Compound; Symmetry; Case; Theory; Remark; Result
(1 0 0) SrPdNiAl5 surface; Imm2; 10.1 Å thick; r2SCAN; -; "average nearest-neighbor distance ⟨dNN⟩ 2.512 Å; film thickness t from the outermost nuclear positions 8.224 Å; shortest interatomic distance 2.274 Å"
LiZrPtGa; F-43m; -; BEEF-vdW; -; calculated band gap 1.31 eV
(1 0 0) CaRuAsF surface; P4/nmm; 12.1 Å thick; PBEsol; -; work function Φ 3.85 eV
Sc2Zr2BiAs; I4mm; -; HSE06; -; mean density of states in a window of roughly ±0.4 eV centred on EF 0.715 states/eV per atom
Mg2CdZnSe4; Cm; (010) surface, 4.2 Å film; LDA; doubtful: it includes the strain energy of another functional's geometry; γ_surf 0.47 J/m²
L12 Ag3In; -; -; optB88-vdW; -; mean density of states in a window of roughly ±0.4 eV centred on EF 0.295 states/eV per atom
HfTiGe2O8; Cm; neutral Ge interstitial, 36-atom cell; HSE06; -; "calculated widest DOS gap near the Fermi level EF 2.234 eV; calculated E_LUMO − E_HOMO 2.234 eV; total spin magnetic moment of the cell 2 μB; maximum local spin moment 0.727 μB"
SnGe3; R-3m; neutral Ge on the Sn site, supercell of 32 atoms, under germanium-rich conditions; HSE06; doubtful: it includes the strain energy of another functional's geometry; formation enthalpy 0.15 eV